Sc6PBi5 [C2/m]
functional: PET-MAD-S 1.6 (machine-learned potential)
formation energy per atom: -0.99 eV per atom

La2CoAlO6 [R-3, no. 148]
functional: r2SCAN+rVV10
formation energy per atom: -3.17 eV per atom

Hf3S5Se [Cm]
functional: r2SCAN+D3(BJ)
formation energy per atom: -1.84 eV per atom

CaPb2Te3 [I4/mmm, no. 139]
functional: LDA
formation energy per atom: -0.84 eV per atom